DFT results

Within DFT-HSE06, an O vacancy with added S near the interface of amorphous SiO2 on amorphous InGaZnO4 (0.8 Å into the amorphous InGaZnO4 from interface 1) (remark: one site in one model) is found to have a net spin moment (charge state +3) of 1 μB, a length of the S atom's shortest bond, to O (charge state +3) of 1.564 Å, an intrinsic atomic orbital (IAO) charge of the S atom (charge state +3) of 0.57 e and a largest Hirshfeld spin of one atom, on S (charge state +3) of 0.60 μB.

Within r2SCAN ΔSCF on r2SCAN+rVV10 geometries, a C atom (in C5H8O2; bonded to O and 2 C) of reacted acetylacetone (enol) (inserted into a surface Ge-Si bond) on (OH + H)/Si0.5Ge0.5(100) (Si–OH and Ge–H on each dimer, alternate sides of the row) (surface coverage 0.82 nm⁻²) (remark: not checked against measurements; one random arrangement of the alloy; other products may be lower) is found to have an initial-state part of the C 1s shift (relative to C bonded to O and 2 C in gaseous Hacac, 1.31, 1.38 and 1.49 Å from its heavy neighbours) of -0.52 eV.

Within DD-RSH-CAM, In_Al in wurtzite aluminum nitride (P63mc, #186) (remark: a charge may not be stable) is found to have a transition level above valence band (0/-2) of 6.26 eV and a transition level below conduction band (0/-2) of 0.14 eV.

Within PBE0-D3(BJ), gaseous BBr3(py) (py: pyridine) is found to have a dipole moment of 8.55 D, a HOMO energy of -7.12 eV, a calculated HOMO-LUMO gap of 4.38 eV, a zero-point energy of 258.7 kJ/mol, a standard entropy at 298 K of 436 J/(mol K) and a harmonic wavenumber of the strongest infrared band of 674 cm-1.

a layer of atomic bromine adsorbed on the nitrogen-terminated (10-11) face of ε-TaN (A = 1.12 nm²) was studied in RPBE//rev-vdW-DF2 (remark: not checked against measurements), where its mean formation energy per adsorbate (0.9 per nm², against Br2(g)) equals -2.63 eV, its mean formation energy per adsorbate (1.8 per nm², against Br2(g)) equals -2.63 eV, its mean formation energy per adsorbate (3.6 per nm², against Br2(g)) equals -2.62 eV, its mean formation energy per adsorbate (4.5 per nm², against Br2(g)) equals -2.37 eV, its mean formation energy per adsorbate (5.4 per nm², against Br2(g)) equals -2.19 eV and its mean formation energy per adsorbate (6.3 per nm², against Br2(g)) equals -2.00 eV.

Within r2SCAN+rVV10, a perovskite (CaTiO3)_8 cell with Mg occupying 1 and Ta occupying 2 of the Ti positions (most stable configuration found, fully relaxed, P1 symmetry, pseudocubic a ≤ b ≤ c) (remark: not checked against measurements; includes local shifts around the defects) is found to have a mean polar displacement of Ti along a of 0.018 Å, a mean polar displacement of Ti along b of 0.010 Å and a mean polar displacement of Ti along c of 0.045 Å.

Within PBEsol ΔSCF on r2SCAN+rVV10 geometries, an I atom (bonded to Hf, and to Si of the surface; one of 2 alike) of intact adsorbed HfI4 on p(2×2) asymmetric-dimer reconstruction of clean Si(100) (surface coverage 0.85 nm⁻²) (remark: its lab check passed, but had no case like this) is found to have a core-level I 3d5/2 binding energy (from the vacuum level of the adsorbate-free surface, calibrated to one measured line) of 625.21 eV.

VO2⁻ formation through loss of neutral OH in DEA to gaseous VO2(OH) was studied in CCSD(T)//ωB97X-D3(BJ) (remark: not checked against measurements; some of this molecule's thresholds have a large triples correction), where its thermochemical threshold energy at 0 K equals 2.97 eV.